Simulation summary

r2SCAN+rVV10 gives FeAlO2F2 (I41md) a crystallographic density Dx of 4.17 g/cm3 and a cohesive energy per atom of 5.45 eV atom⁻¹.

DFT (r2SCAN) predicts that K2RuCuAs2 (potassium ruthenium copper arsenide) (P-4m2) has a crystallographic density Dx of 4.75 g/cm3, an energy relative to the most stable decomposition products of 172 meV/atom, a cohesive energy per atom of 3.22 eV atom⁻¹ and an electronic DOS g(EF) of 0.65 per eV per atom.

r2SCAN+U predicts that K2MnI4 (potassium manganese iodide) (I-42m) has a crystallographic density Dx of 2.55 g/cm3 and an energy relative to the most stable decomposition products of 76 meV/atom.

DFT (r2SCAN) gives La2CuBr (R-3m) a crystallographic density Dx of 5.90 g/cm3, an energy relative to the most stable decomposition products of 44 meV/atom, a cohesive energy per atom of 4.11 eV atom⁻¹ and an electronic DOS g(EF) of 0.88 per eV per atom.

r2SCAN+rVV10 predicts that ScAl3C3 (scandium aluminum carbide) (R3m) has a crystallographic density Dx of 3.31 g/cm3, an energy relative to the most stable decomposition products of 27 meV/atom and a cohesive energy per atom of 5.99 eV atom⁻¹.

DFT (r2SCAN) predicts that Li4Mg3GeAs2 (P3m1) has a crystallographic density Dx of 2.93 g/cm3, an energy relative to the most stable decomposition products of 23 meV/atom and a cohesive energy per atom of 2.79 eV atom⁻¹.

DFT (r2SCAN) gives Ta4Os2Ge3 (Ima2) a crystallographic density Dx of 15.44 g/cm3, a cohesive energy per atom of 6.96 eV atom⁻¹ and an electronic DOS g(EF) of 0.21 per eV per atom.

DFT (r2SCAN) predicts that DyHO (I4/mmm) has a crystallographic density Dx of 7.26 g/cm3.

DFT (r2SCAN) gives Sr4Cu2S3 (strontium copper sulfide) (P-3m1) a crystallographic density Dx of 4.10 g/cm3, an energy relative to the most stable decomposition products of 51 meV/atom, a cohesive energy per atom of 4.26 eV atom⁻¹ and an electronic DOS g(EF) of 0.23 per eV per atom.

r2SCAN+U+rVV10 predicts that VBr3 (vanadium bromide) (P63/mcm) has a crystallographic density Dx of 4.26 g/cm3 and an energy relative to the most stable decomposition products of 34 meV/atom. In experiments on VBr3 (BiI3 type, R-3), the density is 4.2 g/cm³ (298 K, pycnometer).

DFT (PBE) predicts that LT-TbTiGe has a crystallographic density Dx of 7.26 g/cm3, an energy relative to the most stable decomposition products of -17 meV/atom and an electronic DOS g(EF) of 0.73 per eV per atom.

DFT (r2SCAN) gives Rh3Pt6B (R3m) a crystallographic density Dx of 17.62 g/cm3, an energy relative to the most stable decomposition products of 9 meV/atom, a cohesive energy per atom of 5.76 eV atom⁻¹ and an electronic DOS g(EF) of 1.17 per eV per atom.

DFT (r2SCAN) gives Sb2O5 (I-4) a crystallographic density Dx of 4.30 g/cm3, an energy relative to the most stable decomposition products of 196 meV/atom and a cohesive energy per atom of 3.98 eV atom⁻¹. Experimentally, Sb2O5 (C2/c) has a density of 6.7 g/cm³ and a cohesive energy of 4.2 eV per atom.

DFT (r2SCAN) predicts that tetragonal SrSnO3 has a crystallographic density Dx of 6.38 g/cm3, an energy relative to the most stable decomposition products of 7 meV/atom and a cohesive energy per atom of 5.19 eV atom⁻¹. When SrSnO3 (orthorhombic, Pnma) is measured, the density is 6.56 g/cm³ (powder, X-ray density).

DFT (r2SCAN) predicts that NaOsO3 (sodium osmium oxide) (Fd-3m) has a crystallographic density Dx of 6.63 g/cm3, an energy relative to the most stable decomposition products of 65 meV/atom and a cohesive energy per atom of 4.92 eV atom⁻¹.

DFT (r2SCAN) predicts that LiCaBi intermetallic (P63/mmc) has a crystallographic density Dx of 5.42 g/cm3, an energy relative to the most stable decomposition products of 28 meV/atom and a cohesive energy per atom of 2.92 eV atom⁻¹.

DFT (r2SCAN) predicts that Ta2CuSnAs4 (tantalum copper tin arsenide) (I-42m) has a crystallographic density Dx of 7.10 g/cm3, an energy relative to the most stable decomposition products of 538 meV/atom, a cohesive energy per atom of 4.18 eV atom⁻¹ and an electronic DOS g(EF) of 0.56 per eV per atom.

DFT (r2SCAN) gives CaMoO3 (calcium molybdenum oxide) (R-3c) a crystallographic density Dx of 5.11 g/cm3, an energy relative to the most stable decomposition products of 58 meV/atom, a cohesive energy per atom of 5.84 eV atom⁻¹ and an electronic DOS g(EF) of 0.21 per eV per atom. As measured, CaMoO3 (perovskite type, Pnma) has a density of 5.171 g/cm³ (X-ray cell volume).

DFT (PBE) predicts that Mn2TiSi (manganese titanium silicide) (Fm-3m) has a crystallographic density Dx of 6.39 g/cm3, an energy relative to the most stable decomposition products of 20 meV/atom, a cohesive energy per atom of 4.92 eV atom⁻¹ and an electronic DOS g(EF) of 0.72 per eV per atom.

r2SCAN+U gives Na2U3O10 (sodium uranium oxide) (I4/mmm) (non-spin-polarized) a crystallographic density Dx of 7.10 g/cm3. Measurements on Na2U3O10 (rhombic) find a density of 6.912 g/cm³ (powder).

DFT (r2SCAN) predicts that YNi3Mn4O12 (Im-3) has a crystallographic density Dx of 5.90 g/cm3, a cohesive energy per atom of 5.23 eV atom⁻¹ and an electronic DOS g(EF) of 0.13 per eV per atom.

r2SCAN+rVV10 gives HgIn2Te2 (mercury indium telluride) (R-3m) a crystallographic density Dx of 6.17 g/cm3 and a cohesive energy per atom of 2.46 eV atom⁻¹.

r2SCAN+rVV10 predicts that ScHf2Cl7 (scandium hafnium chloride) (P312) has a crystallographic density Dx of 4.52 g/cm3, an energy relative to the most stable decomposition products of 22 meV/atom and a cohesive energy per atom of 4.79 eV atom⁻¹.

DFT (PBE) predicts that Au2CrO4 (gold chromium oxide) (I41/a) has a crystallographic density Dx of 1.80 g/cm3, an energy relative to the most stable decomposition products of 62 meV/atom and a cohesive energy per atom of 4.14 eV atom⁻¹.

DFT (r2SCAN) gives Sc2Fe intermetallic (I4/mmm) a crystallographic density Dx of 4.34 g/cm3, an energy relative to the most stable decomposition products of 110 meV/atom, a cohesive energy per atom of 4.21 eV atom⁻¹ and an electronic DOS g(EF) of 0.29 per eV per atom.

DFT (r2SCAN) predicts that TaBe4C3 (tantalum beryllium carbide) (P3m1) has a crystallographic density Dx of 6.64 g/cm3, an energy relative to the most stable decomposition products of 61 meV/atom, a cohesive energy per atom of 6.08 eV atom⁻¹ and an electronic DOS g(EF) of 0.11 per eV per atom.

DFT (r2SCAN) gives BaCaAlRuO6 (P1) a crystallographic density Dx of 5.75 g/cm3, an energy relative to the most stable decomposition products of 75 meV/atom and a cohesive energy per atom of 5.63 eV atom⁻¹.

DFT (PBE) gives AgBi3Te2S3 (P3m1) a crystallographic density Dx of 6.98 g/cm3, a cohesive energy per atom of 2.92 eV atom⁻¹ and an electronic DOS g(EF) of 0.04 per eV per atom.

DFT (r2SCAN) predicts that CoRuP (cobalt ruthenium phosphide) (P4/nmm) has a crystallographic density Dx of 8.93 g/cm3, an energy relative to the most stable decomposition products of 34 meV/atom, a cohesive energy per atom of 5.26 eV atom⁻¹ and an electronic DOS g(EF) of 0.29 per eV per atom.

DFT (PBE) gives SrPSe3 (P21/c) a crystallographic density Dx of 4.24 g/cm3, an energy relative to the most stable decomposition products of -105 meV/atom and a cohesive energy per atom of 3.56 eV atom⁻¹.

DFT (PBE) predicts that VFeB8 (P2/m) has a crystallographic density Dx of 4.29 g/cm3, an energy relative to the most stable decomposition products of 46 meV/atom, a cohesive energy per atom of 6.30 eV atom⁻¹ and an electronic DOS g(EF) of 0.30 per eV per atom.

DFT (r2SCAN) gives Ti2H3 (titanium hydride) (Pn-3m) a crystallographic density Dx of 3.95 g/cm3, an energy relative to the most stable decomposition products of 7 meV/atom, a cohesive energy per atom of 3.76 eV atom⁻¹ and an electronic DOS g(EF) of 0.59 per eV per atom.